{"formula": "2H-WSe2", "sg": "P63/mmc", "case": "Cl on Se's site next to O on Se's site, 2H polytype, at the measured lattice, charge 0, Cs symmetry", "xc": "RPBE", "O–W separation averaged over 3 neighbours of the defect's oxygen atom (72-site supercell, single-k-point sampling) [angstrom]": 2.071, "Cl–W separation averaged over 2 neighbours of the defect's chlorine atom (72-site supercell, single-k-point sampling) [angstrom]": 2.512}